formula & symmetry & system & theory & EA [eV] \\
\hline
In2TeS4 (110) surface & I4/m, No. 87 & terminated by a half layer of Te, with S beneath, from the bulk band edges & r²SCAN+rVV10 & 3.87 \\
C3H8Cl5N2NaO2Os (101) surface & P-1, No. 2 & H-terminated, with O beneath, from the bulk band edges & r²SCAN+rVV10 & 5.05 \\